AuEuSb in P6₃/mmc, Mössbauer signal from 121Sb nuclei by r²SCAN+rVV10 => isomeric shift of Sb referred to InSb 1.53 mm/s, Sb Mössbauer quadrupole coupling constant e²qQ 10.20 mm/s, zz component of the Sb electric-field-gradient tensor in its principal axis system -23.3 ×10²¹ V/m², antimony electric field gradient (EFG) asymmetry parameter 0.00
Sr3Rh in Cmcm by r²SCAN+rVV10 => density of states at the Fermi energy 0.63 per eV per atom
PaSrTl₂Br₈ in P2/m by r²SCAN+rVV10 => mean Tl Bader volume 33.5 Å³, mean Sr Bader volume 20.4 Å³, mean Pa Bader volume 20.9 Å³, mean Br Bader volume 41.3 Å³
NH4ZrSnF7 in Pmna by DFT-r2SCAN => mean N Bader volume 15.7 Å³, mean H Bader volume 2.5 Å³, mean Zr Bader volume 9.3 Å³, mean Sn Bader volume 24.0 Å³, mean F Bader volume 14.2 Å³
Zn₆Au₄La in P-6m2 by DFT-r2SCAN => mean La Bader volume 22.4 Å³, mean Au Bader volume 23.3 Å³, mean Zn Bader volume 13.7 Å³
K2Y2HfSe6 in C2/m by r²SCAN+rVV10 => calculated lowest direct bandgap including spin-orbit interaction 2.37 eV
quadruple perovskite Mn₄Cu₃YO₁₂ by r²SCAN+U => μ0M 0.61 T, P(EF) 100 %; vs experiment: saturation moment per atom = 0.47 μB (distorted perovskite, NaMn7O12 type, 4.2 K, magnetisation isotherms)
UAgSr₂S₅ in Cmc2₁ by r²SCAN+rVV10 => S 3p-band center vs. VBM (occupied states) -2.50 eV
C₁₈H₁₆CdN₁₄O₂ in P-1 by r²SCAN+rVV10 => E_f -0.05 eV per atom
AgGaP2O7 in P21/c by DFT-r2SCAN => mean Ag Bader volume 21.2 Å³, mean Ga Bader volume 6.7 Å³, mean P Bader volume 2.8 Å³, mean O Bader volume 14.1 Å³
LaMg3Ge2 in C2/m by DFT-r2SCAN => electron occupation of the 5d subshell per lanthanum atom 2.4, barycentre of the filled part of the La 5d band referenced to the Fermi energy -2.22 eV, electron occupation of the 4f subshell per lanthanum atom 0.2, barycentre of the filled part of the La 4f band referenced to the Fermi energy -1.66 eV, electron occupation of the 4s subshell per germanium atom 1.6, barycentre of the filled part of the Ge 4s band referenced to the Fermi energy -8.86 eV
HfTaB3 in Cmcm by DFT-r2SCAN => avg. Bader charge (Hf) 1.71 e, avg. Bader charge (Ta) 1.13 e, avg. Bader charge (B) -0.95 e
GaRh₇ in Fm-3m by DFT-r2SCAN => ωp 7.47 eV, vF,rms 5.54 ×10⁵ m/s, electrical resistivity times electron MFP 5.15 ×10⁻¹⁶ Ω m²
PtNi₂Cs₂Se₄ in Fmmm by r²SCAN+rVV10 => zz component of the Cs electric-field-gradient tensor in its principal axis system -4.82 ×10²¹ V/m², cesium electric field gradient (EFG) asymmetry parameter 0.89, magnitude of e²qQ/h at the Cs site 0.400 MHz, highest nuclear quadrupole resonance frequency of cesium 0.078 MHz, zz component of the Ni electric-field-gradient tensor in its principal axis system -13.0 ×10²¹ V/m², nickel electric field gradient (EFG) asymmetry parameter 0.31
Ca₂P₂S₆ in P2₁/c by DFT-r2SCAN => volume 22.2 Å³ per atom
MgAg₆F₈ in R-3 by DFT-r2SCAN => zz component of the Ag electric-field-gradient tensor in its principal axis system -5.86 ×10²¹ V/m², silver electric field gradient (EFG) asymmetry parameter 0.92, zz component of the Mg electric-field-gradient tensor in its principal axis system -0.062 ×10²¹ V/m², magnesium electric field gradient (EFG) asymmetry parameter 0.00, magnitude of e²qQ/h at the Mg site 0.300 MHz, highest nuclear quadrupole resonance frequency of magnesium 0.090 MHz
In₅ZnSc₂ in Amm2 by DFT-r2SCAN => Sc 3d contribution to N(EF) in states per eV per Sc atom 0.76, Zn 3d contribution to N(EF) in states per eV per Zn atom 0.008, In 5s contribution to N(EF) in states per eV per In atom 0.068, In 5p contribution to N(EF) in states per eV per In atom 0.23
Cs₄Sb₂S₅ in Cm by r²SCAN+rVV10 => energy separation between the two highest valence bands 0.18 eV
Ta2IrSe6 in C2/m by r²SCAN+rVV10 => CIELAB lightness L* 65, CIE a* 0.00, b* (CIELAB color) -4, chroma C* 4
PbO₂Br₂ in C2/m by r²SCAN+rVV10 => E_f -0.62 eV per atom
SnCu₂Hf₂ in P4/mbm by DFT-r2SCAN => density of states at the Fermi energy 0.30 per eV per atom
Ca2Zn4In3Al in P-4m2 by DFT-r2SCAN => free-carrier plasma energy without interband screening 5.93 eV, smallest principal Drude plasma energy ħω_p 5.39 eV, energy of the lowest-lying plasmon 11.89 eV, plasmonic FOM (−Re ε/Im ε) at 633 nm 0.02, solar energy absorption of an opaque layer 38 %, VLT (10 nm film) 20 %
Ba2PdCmO6 in Fm-3m by DFT-HSE06 => calculated bandgap 0.00 eV
PaLa₃Rb₃Se₈ in R-3m by r²SCAN+rVV10 => electron occupation of the 4p subshell per rubidium atom 6.0, Rb 4p-band center vs. VBM (occupied states) -11.79 eV, electron occupation of the 5d subshell per lanthanum atom 1.7, electron occupation of the 4f subshell per lanthanum atom 0.2, La 4f-band center vs. VBM (occupied states) -2.32 eV, electron occupation of the 6d subshell per protactinium atom 2.4